Simulation summary

r²SCAN run on monoclinic lanthanum oxyorthosilicate finished: axial thermal expansivity (1/a)(da/dT) at room temperature = 8.7 ppm/°C, thermal expansion coefficient along the b axis at room temperature = -1.7 ppm/°C, αc(300 K) = 9.5 ppm/°C
r²SCAN run on Sc2S3 (scandium sesquisulfide) (No. 70) finished: axial thermal expansivity (1/a)(da/dT) at room temperature = 10.0 ppm/°C, thermal expansion coefficient along the b axis at room temperature = 12.3 ppm/°C, αc(300 K) = 10.0 ppm/°C